Simulation summary

When CuPdMgGe in No. 216 is calculated with r²SCAN, the mean Bader basin volume V$_{Bader}$ of Mg is 5.3 Å3, the mean Bader basin volume V$_{Bader}$ of Pd is 20.5 Å3, the mean Bader basin volume V$_{Bader}$ of Cu is 15.1 Å3 and the mean Bader basin volume V$_{Bader}$ of Ge is 17.7 Å3.